When Ca2PdH4 (space group I4/mmm) is calculated with MACE-MPA-0 (machine-learned potential), the bulk modulus B0 is 45 GPa.
We ran r²SCAN on MgCdV2O7 (space group C2) and found that its bulk modulus B0 is 99 GPa.
We ran PBEsol on the calcium silver phosphide CaAgP (space group P6₃/mmc, no. 194) and found that its bulk modulus B0 is 70 GPa.
We ran SOGGA on In3BN4 (space group P-43m) and found that its bulk modulus B0 is 176 GPa.
We ran PET-OMat-S (machine-learned potential) on the Ag-Al compound AgAl₇ (space group Fm-3m, no. 225) and found that its bulk modulus B0 is 74 GPa.
We ran PBEsol on the Ag-Au-Sn compound AgAu₅Sn₂ (space group I4/mmm, no. 139) and found that its bulk modulus B0 is 123 GPa.
When Hf₃ZrCN₃ (space group Pm-3m, no. 221) is calculated with PBEsol, the bulk modulus B0 is 279 GPa.
When the lithium mercury gallium telluride LiHg₂GaTe₄ (space group I-42m, no. 121) is calculated with MACE-MPA-0 (machine-learned potential), the bulk modulus B0 is 27 GPa.
We ran HSE06 on the cadmium tin sulfide CdSn₃S₄ (space group P4/mmm, no. 123) and found that its bulk modulus B0 is 58 GPa.
We ran PBEsol on Ba6In4AsP7 (space group P1) and found that its bulk modulus B0 is 44 GPa.
We ran PBEsol on the Mg-Co compound MgCo₅ (space group P-62m, no. 189) and found that its bulk modulus B0 is 151 GPa.
We ran PBEsol on ZnAlPO (space group Pca2₁, no. 29) and found that its bulk modulus B0 is 96 GPa.